* Pd5Ni3 in P4/mmm, Co substituting for Ni (site 2 of 2), 16.7% Co: DFT-r2SCAN density of states within about 0.4 eV of the Fermi level 1.012 states/eV per atom, spin polarisation near the Fermi level -69.96 %, net spin moment of the cell 9.996 μB, largest spin moment on one atom 2.281 μB
* V6PtGa in Pm-3, Al substituting for Ga, 1 in 4: r2SCAN+SOC density of states within about 0.4 eV of the Fermi level 1.098 states/eV per atom
* CaPdPtGe2 in I-4m2, neutral Pt vacancy, 25-atom cell: SOGGA density of states within about 0.4 eV of the Fermi level 0.492 states/eV per atom
* LaInO in P4/nmm, tetragonal: vdW-DF-C09 density of states within about 0.4 eV of the Fermi level 0.434 states/eV per atom
* NbW3Se8 in Pmm2, Cl substituting for Se (site 2 of 4), 1 in 16: r2SCAN+D3(BJ) density of states within about 0.4 eV of the Fermi level 0.301 states/eV per atom
* NbSn2Se3S3 in Cm: rVV10 density of states within about 0.4 eV of the Fermi level 0.294 states/eV per atom, energy of mixing from NbSn2S6 and NbSn2Se6 in the C2/m structure -12.79 meV/atom
* MgPdGa in P-6m2, hexagonal, neutral palladium-site vacancy (VPd), cell size N_atoms = 36: DFT-PBEsol density of states within about 0.4 eV of the Fermi level 0.336 states/eV per atom
* Ba6PdAg5 in C2/m, monoclinic, neutral palladium antisite on the silver site (PdAg) (next to 8 Ba), cell size N_atoms = 36: DFT-PBEsol density of states within about 0.4 eV of the Fermi level 0.729 states/eV per atom
* Hf2Zr4S3 in P-1, triclinic: DFT-PBEsol density of states within about 0.4 eV of the Fermi level 0.488 states/eV per atom, shear modulus (Hill average) 52.40 GPa, Young's modulus (Hill average) 139.0 GPa, highest zone-centre vibration of the computed cell 377.7 cm⁻¹, energy of mixing from Zr2S and Hf2S in the P-3m1 structure 1.753 meV/atom, Poisson's ratio (Hill average) 0.327
* Zr6Cu2PN in C2/m, monoclinic: TM density of states within about 0.4 eV of the Fermi level 0.719 states/eV per atom
* YMn2Al2C in P4/mmm, tetragonal, neutral aluminum-site vacancy (VAl), cell size N_atoms = 24: AM05 density of states within about 0.4 eV of the Fermi level 0.640 states/eV per atom, spin polarisation near the Fermi level -19.97 %, net spin moment of the cell 9.675 μB, largest spin moment on one atom 1.560 μB
* SmC3O6H3 in R3m: DFT-PBEsol density of states within about 0.4 eV of the Fermi level 0.439 states/eV per atom, spin polarisation near the Fermi level 98.63 %, largest spin moment on one atom 5.003 μB
* ZrIr2In in P4/mmm, tetragonal, neutral iridium antisite on the indium site (IrIn), cell size N_atoms = 32: DFT-r2SCAN density of states within about 0.4 eV of the Fermi level 0.330 states/eV per atom
* MnPd5Ga in P4/mmm, tetragonal: DFT (LDA) density of states within about 0.4 eV of the Fermi level 0.820 states/eV per atom, spin polarisation near the Fermi level 13.61 %, largest spin moment on one atom 3.597 μB
* Ag4Zn2Al in Cmmm, orthorhombic: rMS-RPBEl (remark: doubtful) density of states within about 0.4 eV of the Fermi level 0.271 states/eV per atom
* CaRuRhC2 in I-4m2, tetragonal, palladium at the ruthenium position (PdRu), on 1 of 5 sublattice sites: DFT-HSE06 density of states within about 0.4 eV of the Fermi level 0.210 states/eV per atom
* body-centered tetragonal indium: optPBE-vdW density of states within about 0.4 eV of the Fermi level 0.465 states/eV per atom
* Ca2Pt3CuGa4 in P-4m2, tetragonal, sodium at the calcium position (NaCa), on 1 of 8 sublattice sites: r2SCAN+SOC density of states within about 0.4 eV of the Fermi level 0.426 states/eV per atom
* HfZr4MoN6 in Pm, monoclinic, neutral molybdenum antisite on the zirconium site (MoZr) (site 2 of 4), cell size N_atoms = 24: r2SCAN+SOC density of states within about 0.4 eV of the Fermi level 0.428 states/eV per atom
* Ti12InSn3 in Pmmm, orthorhombic, neutral tin-site vacancy (VSn) (site 1 of 2), cell size N_atoms = 32: OFR2 density of states within about 0.4 eV of the Fermi level 1.547 states/eV per atom
* Nb3B2 in P4/mbm, tetragonal: DFT (LDA) density of states within about 0.4 eV of the Fermi level 0.317 states/eV per atom
* Y5Ir2Ga in Fmmm, orthorhombic, tantalum at the yttrium position (TaY) (3-fold site), on 1 of 20 sublattice sites: SOGGA density of states within about 0.4 eV of the Fermi level 0.946 states/eV per atom
* Ni9Sn2Sb in I4/mmm, tetragonal: DFT (LDA) density of states within about 0.4 eV of the Fermi level 0.856 states/eV per atom
* 2H-niobium disulphide, germanium at the sulfur position (GeS), 25% Ge-doped: r2SCAN+rVV10 density of states within about 0.4 eV of the Fermi level 0.489 states/eV per atom